Crystal  Case  Functional  Remark  Result
methylated amorphous SiO2 (a model of SiOCH), with 2.8 Si-CH3 and 1.4 OH per nm²  reaction [CHO2]* + Ru(tmm)(CO)3 → [CHO2]Ru(tmm)(CO)2* + CO (Ru(tmm)(CO)3 = tricarbonyl(trimethylenemethane)ruthenium) at a full inhibitor layer of HCOOH (bound by HCOOH + OH* → CHO2* + H2O; 1.4 per nm²), less one molecule per cell,, 1.45 nm² cell, gas at 10 Pa  transition-state theory on HSE06-D3(BJ)//r2SCAN+rVV10  not checked against measurements; from a constrained structure, not a true saddle; one patch of a glass that a learned potential made; the slab may have a lower form; with estimated vibrations  decadic logarithm of the rate coefficient in s⁻¹ for reaction out of the adsorbed state at 250 °C -5.8
a-HfO2 with an OH site density of 6.7 sites/nm²  reaction O-H* + HfCp(NMe2)3 → O-Hf(C5H5)(NMe2)2* + HNMe2 (HfCp(NMe2)3 = (cyclopentadienyl)tris(dimethylamido)hafnium) at a full inhibitor layer of HCOOH (bound by HCOOH + OH* → CHO2* + H2O; 6.7 per nm²), less one molecule per cell,, 1.19 nm² supercell, gas pressure 10 Pa  transition-state theory on HSE06-D3(BJ)//r2SCAN+rVV10  not checked against measurements; a lower path may exist; a surface atom is drawn up, over an unknown barrier; from a constrained structure, not a true saddle; one patch of a glass that a learned potential made; other bonds change too; the top may be a constrained point on the way into the layer; with estimated vibrations  decadic logarithm of the rate coefficient in s⁻¹ for reaction out of the adsorbed state at 250 °C -13.6
amorphous Al2O3 with 7.2 OH per nm²  reaction MoCl5 → MoCl4* + Cl* at a full inhibitor layer of 1,3-diisopropylimidazol-2-ylidene (bound by IiPr → IiPr*; 0.9 per nm²), 1.11 nm² cell, gas at 10 Pa  transition-state theory on HSE06-D3(BJ)//r2SCAN+rVV10  not checked against measurements; from a constrained structure, not a true saddle; one patch of a glass that a learned potential made; the slab has a lower form; with estimated vibrations  decadic logarithm of the rate coefficient in s⁻¹ for reaction out of the adsorbed state at 400 °C 5.6
a-Si3N4 slab terminated by NH2 (4.3 nm⁻²) and NH (4.3 nm⁻²)  reaction Mo(CO)6 → MoC6O6(NH2)* (in which the surface's Si-N bond parts, with what it took from the surface in brackets) at a full inhibitor layer of pivalic acid (bound by tBuCOOH + NH2* → C5H9O2* + NH3; 3.4 per nm²), 1.16 nm² supercell, gas pressure 10 Pa  transition-state theory on optB88-vdW//r2SCAN+rVV10  not checked against measurements; from a constrained structure, not a true saddle; its edge-sharing tetrahedra may be unusually reactive; one patch of a glass that a learned potential made; the slab has a lower form; with estimated vibrations  decadic logarithm of the rate coefficient in s⁻¹ for reaction out of the adsorbed state at 250 °C -38.4
bare (110) face of tungsten  reaction [CHO2]* + Hf(NMe2)4 → NMe2* + [CHO2]Hf(NMe2)3* (Hf(NMe2)4 = tetrakis(dimethylamido)hafnium) at a full inhibitor layer of HCOOH (bound by HCOOH → CHO2* + ½ H2; 7.4 per nm²), 1.48 nm² supercell, gas pressure 10 Pa  transition-state theory on optB88-vdW//r2SCAN+rVV10  not checked against measurements; from a constrained structure, not a true saddle; with estimated vibrations  decadic logarithm of the rate coefficient in s⁻¹ for reaction out of the adsorbed state at 250 °C -37.9
bare TiN(100) surface  reaction Ru(dmbd)(CO)3 → Ru(CO)3* + dmbd* (Ru(dmbd)(CO)3 = tricarbonyl(2,3-dimethylbutadiene)ruthenium) at a full inhibitor layer of acetylacetone (enol) (bound by Hacac → C5H7O2* + ½ H2; 3.4 per nm²), 1.78 nm² supercell, gas pressure 10 Pa  transition-state theory on rev-vdW-DF2//r2SCAN+rVV10  not checked against measurements; from a constrained structure, not a true saddle; its electronic state is in doubt; with estimated vibrations  decadic logarithm of the rate coefficient in s⁻¹ for reaction out of the adsorbed state at 250 °C -51.8
bare Ru(0001)  reaction RuCpEt(CO)2 → Ru(C5H5)Et(CO)* + CO* (RuCpEt(CO)2 = dicarbonyl(cyclopentadienyl)(ethyl)ruthenium) at a full inhibitor layer of butanethiol (bound by BuSH → C4H9S* + ½ H2; 5.7 per nm²), 1.57 nm² cell, gas at 10 Pa  transition-state theory on optB88-vdW//r2SCAN+rVV10  not checked against measurements; a structure isn't fully relaxed; a surface atom is drawn up, over an unknown barrier; from a constrained structure, not a true saddle; the inhibitors move aside, over an unknown barrier; with estimated vibrations  decadic logarithm of the rate coefficient in s⁻¹ for reaction out of the adsorbed state at 250 °C -38.4